Computed values

V_Al near the Si$_3$N$_4$/Al$_{0.25}$Ga$_{0.75}$N interface on the polar faces of Al$_{0.25}$Ga$_{0.75}$N, interface 1, metal-polar (0001) surface of Al$_{0.25}$Ga$_{0.75}$N adjoining Si$_3$N$_4$: site 5.8 Å within Al$_{0.25}$Ga$_{0.75}$N, bonded to 4 N by HISS (remark: one site in one model; a metastable level in HSE06; the defect moves or rebonds away from this site; the same calculation in HSE06 missed its lab check) → transition level above valence band of Al0.25Ga0.75N (+3/+2) 1.76 eV, transition level above valence band of Al0.25Ga0.75N (+2/+1) 1.37 eV, transition level above valence band of Al0.25Ga0.75N (+1/0) 0.97 eV
V_Al near the SiO$_2$/Al$_{0.25}$Ga$_{0.75}$N interface on the polar faces of Al$_{0.25}$Ga$_{0.75}$N, 0.6 Å into the Al0.25Ga0.75N from interface 1, the metal face, (0001), of Al0.25Ga0.75N against SiO2, at a site bonded to 3 N + 1 O by TASK (remark: one site in one model; includes a wider rearrangement of the stack; the same calculation in HSE06 missed its lab check) → transition level above valence band of Al0.25Ga0.75N (+2/-1) 1.08 eV
Al$_2$O$_3$/Al$_{0.25}$Ga$_{0.75}$N(0001) interface with a nearby nitrogen vacancy, 0.9 Å deep in Al$_{0.25}$Ga$_{0.75}$N from interface 2, the N-polar (000$\bar{1}$) face of Al$_{0.25}$Ga$_{0.75}$N in contact with Al$_2$O$_3$, coordinated by 1 Al and 3 Ga by TASK (remark: one site in one model; the same calculation in HSE06 missed its lab check) → transition level above valence band of Al0.25Ga0.75N (+1/0) 3.26 eV